[r²SCAN on r²SCAN+rVV10 geometries] amorphous HfO2 surface at a coverage of 6.7 F atoms per nm², C atom (bonded to 3 H and N; one of 2 alike) of intact adsorbed HNMe2, θ = 0.84 nm⁻² (remark: one small patch, and a learned potential made the glass; the surface is metastable, as it has a lower form; a bond of the surface opens): ground-state q_Bader(C) = 0.29 e, C Bader charge (core-hole state, incl. hole charge) = -0.78 e, adsorbate Bader electron gain in the core-hole state (overstates charge transfer) = 0.10, initial-state C 1s CLS range over like atoms (max − min) = 0.13 eV
[r²SCAN on r²SCAN+rVV10 geometries] hydroxylated monoclinic ZrO2(-111), with 4.5 bridging OH per nm², C atom (bonded to 3 H and Pt; one of 3 alike) of intact adsorbed Pt(MeCp)Me3, coverage 0.75 per nm²: ground-state q_Bader(C) = -0.11 e, C Bader charge (core-hole state, incl. hole charge) = -1.05 e, adsorbate Bader electron gain in the core-hole state (overstates charge transfer) = 0.07, initial-state C 1s CLS range over like atoms (max − min) = 0.09 eV